crystal & symmetry & case & method & result \\
\hline
CoNi3Ge2Si2 & P4mm & +1.6% uniaxial strain along [001] & PBE+rVV10L & density of electronic states g(E) within roughly 0.2 eV on either side of the Fermi level 0.220 states/eV per atom \\
TiGeO$_{4}$ & #216 & at 1.5 GPa & DFT-PBEsol & cell volume per atom 23 Å3/atom \\